Computed values

compound	system	method	remark	result
rhombohedral InGaZnO4 (R3m) with Pb substituting for 25% of the Zn (3.1×10²¹ dopants per cm³)	Ga/Zn layer-ordered crystal, periodic neutral dopants on Cs sites, pristine r2SCAN cell, no SOC	TASK on r²SCAN geometries	not checked against measurements; the host is distorted throughout the cell	calculated average in-gap impurity band energy relative to the VBM 1.63 eV; calculated bottom of the impurity band in the band gap, measured from the valence band maximum 0.98 eV; calculated energy above the VBM of the top of the impurity band in the bandgap 1.82 eV; occupancy of the in-gap impurity band 100 %; Pb site-projected character of the impurity band (IB) within the bandgap 30 %; degree of localisation of the in-gap impurity band on the atoms neighbouring Pb 56 %
BP:Cd (F-43m, [Cd] = 1.3×10²¹ cm⁻³, 3.12% of the B sublattice)	non-SOC calculation, ordered array of neutral impurities, host at its undoped r2SCAN lattice constants	TASK on r²SCAN geometries	not checked against measurements; its carriers are neither clearly free nor bound; the valence band edge is ill-defined	calculated average in-gap impurity band energy relative to the VBM 0.15 eV; calculated bottom of the impurity band in the band gap, measured from the valence band maximum -0.07 eV; calculated energy above the VBM of the top of the impurity band in the bandgap 0.48 eV; occupancy of the in-gap impurity band 61 %; Cd site-projected character of the impurity band (IB) within the bandgap 12 %; degree of localisation of the in-gap impurity band on the atoms neighbouring Cd 27 %
In2O3 (cubic, Ia-3) with a substitutional P content of 9.5×10²⁰/cm³ (3.12% of In lattice sites)	uncharged dopants in a regular array, each next to 6 oxygen atoms, r2SCAN lattice as before doping, point symmetry 2 at the dopant, SOC ignored	HSE06 on r²SCAN geometries	not checked against measurements	calculated average in-gap impurity band energy relative to the VBM 0.14 eV; calculated bottom of the impurity band in the band gap, measured from the valence band maximum 0.07 eV; calculated energy above the VBM of the top of the impurity band in the bandgap 0.24 eV; occupancy of the in-gap impurity band 100 %; P site-projected character of the impurity band (IB) within the bandgap 0.0 %; degree of localisation of the in-gap impurity band on the atoms neighbouring P 36 %
MgZnO2 (Pmc21) with Zr on 6.25% of the Zn sites (1.3×10²¹ cm⁻³)	ordered alloy, periodic array of neutral dopants, at the undoped r2SCAN lattice, no spin-orbit coupling	TASK on r²SCAN geometries	not checked against measurements	calculated average in-gap impurity band energy relative to the VBM 3.31 eV; calculated bottom of the impurity band in the band gap, measured from the valence band maximum 3.04 eV; calculated energy above the VBM of the top of the impurity band in the bandgap 3.37 eV; occupancy of the in-gap impurity band 100 %; Zr site-projected character of the impurity band (IB) within the bandgap 3 %; degree of localisation of the in-gap impurity band on the atoms neighbouring Zr 1 %
orthorhombic Pmc2₁ MgZnO2 with Ta at 1.3×10²¹ cm⁻³ on 6.25% of Mg sites	ordered alloy, periodic array of neutral dopants, at the undoped r2SCAN lattice, site symmetry 1, no spin-orbit coupling	DFT (r2SCAN)	not checked against measurements; another form is close in energy, and other methods may prefer it	calculated average in-gap impurity band energy relative to the VBM 2.17 eV; calculated bottom of the impurity band in the band gap, measured from the valence band maximum 1.87 eV; calculated energy above the VBM of the top of the impurity band in the bandgap 2.23 eV; occupancy of the in-gap impurity band 100 %; Ta site-projected character of the impurity band (IB) within the bandgap 29 %; degree of localisation of the in-gap impurity band on the atoms neighbouring Ta 16 %
bulk SiGe (F-43m) in which 3.12% of the silicon sites are occupied by oxygen (impurity density 7.3×10²⁰ cm⁻³)	neutral dopants periodically arranged in the ordered alloy, cell fixed to the undoped r2SCAN one, site point group 3m, spin-orbit interaction omitted	TASK on r²SCAN geometries	not checked against measurements; another form is close in energy, and other methods may prefer it	calculated average in-gap impurity band energy relative to the VBM 0.88 eV; calculated bottom of the impurity band in the band gap, measured from the valence band maximum 0.44 eV; calculated energy above the VBM of the top of the impurity band in the bandgap 1.04 eV; occupancy of the in-gap impurity band 0.0 %; O site-projected character of the impurity band (IB) within the bandgap 6 %; degree of localisation of the in-gap impurity band on the atoms neighbouring O 45 %